First-principles data

methylated amorphous SiO<sub>2</sub> as a model for SiOCH, with 2.8 Si–CH<sub>3</sub> nm⁻² and 1.4 OH nm⁻², Si3H8 adsorbed, at a gas pressure of 10 Pa, in a 1.45 nm² simulation cell by transition-state theory on ωB97M-V//r²SCAN+rVV10 (remark: not checked against measurements; one patch of a glass that a learned potential made; the slab may have a lower form) => log10 θ<sub>mol</sub>,eq (fractional, non-reactive) at 250 °C -8.0